| formula | space group | system | method | frequency of the softest non-translational phonon mode in a small supercell under 12.5% tensile strain (negative values denote imaginary modes) [THz] |
|---|---|---|---|---|
| NZr | Fm3̄m, No. 225 | tensile axis ∥ [210], all other σij = 0 | r2SCAN meta-GGA | 1.64 |